Calculated properties

- SrWN3 (P1), holes: r²SCAN + spin-orbit coupling (remark: The undoped crystal's own electrons and holes change the coefficient by 10 μV/K or more up to 10¹⁸ per cm³ at 900 K, and the second set's often at heavier doping and lower temperature too. Those values hang on the gap, and on giving electrons and holes the same relaxation time. r2SCAN usually makes a gap too narrow. HSE06 gives these bands a gap of 1.92 eV) peak thermoelectric power factor per relaxation time at 300 K 18 ×10¹⁰ W/(m K² s), peak thermoelectric power factor per relaxation time at 600 K 25 ×10¹⁰ W/(m K² s), peak thermoelectric power factor per relaxation time at 900 K 24 ×10¹⁰ W/(m K² s)